Simulation summary

transition-state theory on HSE06-D3(BJ)//r2SCAN+rVV10 gives the reaction O-H* + Si2Cl6 → O-SiCl3* + SiHCl3 on methylated amorphous SiO2 with 2.8 Si-CH3/nm² and 1.4 OH/nm² (model of SiOCH) (1.45 nm² cell, gas at 10 Pa) (remark: r2SCAN+rVV10 missed its lab check on sticking probabilities; one patch of a glass that a learned potential made; the slab may have a lower form; with estimated vibrations) a base-10 logarithm of the per-site net rate in s⁻¹ at 150 °C, assuming no competing reactions of -12.6, a base-10 logarithm of the per-site net rate in s⁻¹ at 250 °C, assuming no competing reactions of -10.6, a base-10 logarithm of the per-site net rate in s⁻¹ at 350 °C, assuming no competing reactions of -9.2 and a base-10 logarithm of the per-site net rate in s⁻¹ at 450 °C, assuming no competing reactions of -8.1.